First-principles data

r2SCAN+rVV10 on r2SCAN geometries gives the recoil ejection of H2O from the surface of reconstructed OH-terminated amorphous Al2O3 surface with 5.4 HF/nm² added (0 K, 1.11 nm² cell, kick of H2O as one unit along the outward surface normal, not covalently bound, O 0.96 Å beneath the topmost atom) (remark: not checked against measurements; a learned potential made the glass) an unrelaxed binding energy of H2O (cost of removal as a neutral unit, all atoms fixed) of 1.33 eV.